When a surface Al atom (bonded to 3 O, and to Cl of the adsorbate; 0.2 Å below the adsorbate-free surface's top heavy atom) beside intact adsorbed ZrCl4 on pristine am-Al2O3 surface (areal coverage of 0.90 per square nanometer) is calculated with r²SCAN ΔSCF on r²SCAN+rVV10 geometries (remark: its lab check passed, but had no case like this; one small patch, and a learned potential made the glass; its calibration, in a metal, may not carry over; at best metastable, as a reacted form is lower), the EB(Al 2p3/2) (adsorbate-free surface E_vac = 0, calibrated to one experimental line) is 80.05 eV.